Simulation summary

HSE06 on r2SCAN geometries run on amorphous-phase InGaZnO4, Ga atom (bonded to 4 O; 3.95 Å from the defect) at an O vacancy holding one H (charge +1; as H on metal; the missing O was bonded to 2 In, 1 Ga and 1 Zn; nearest metals Ga at 2.0 Å, In at 2.3 Å, Zn at 2.3 Å, In at 2.4 Å and Zn at 3.3 Å) (remark: such values missed their lab check; a learned potential made the glass) finished: quadrupole coupling C_Q of ⁷¹Ga = -19.0 MHz